{"compound": "MgV2O6", "space_group": "C2/m", "method": "TM", "theoretical band gap [eV]": 2.79}
{"compound": "FeAu5", "space_group": "Cmmm", "system": "constrained to the PdAu5 lattice", "method": "PBEsol", "density of electronic states g(E) within roughly 0.2 eV on either side of the Fermi level [states/eV per atom]": 0.888, "electron spin polarization in an energy window around E_F [%]": -68.76, "maximum spin magnetic moment on a single atom [μB]": 3.178}